Computed values

Task: estimate the r2SCAN+rVV10 result for the band of the Si-O stretch of OH bonded to Si (mixed with the bend of OH bonded to Si; motion of the slab's own bonds; 5 modes per cell) at the reacting site before the step O-H* + Hf(MeCp)2Me(OMe) → O-Hf(MeCp)Me(OMe)* + MeCpH on α-cristobalite SiO2(101) surface with 4.9 single silanol groups per nm² (slab model with a cell area of 1.6 nm²) (remark: such values missed their lab check in r2SCAN+rVV10).
Answer: intensity-weighted band centre (harmonic) 915 cm^-1 and harmonic frequency of the deuterated isotopologue (D replacing H) 873 cm^-1

Q: What does RPBE//rev-vdW-DF2 give for the reaction SiH4* → SiH3* + H* on Rh(111) precovered with 1.3 hfac per nm² (1.57 nm² cell, hfac: hexafluoroacetylacetonate) (remark: no saddle, as the path falls straight to the products; further bonds break past the saddle; the top lies below the separated reactants or products)?
A: The highest energy on the proposed pathway, referenced to products adsorbed on separate slabs is 2.01 eV and the E_max of the proposed path vs. gas-phase reactant is 0.03 eV.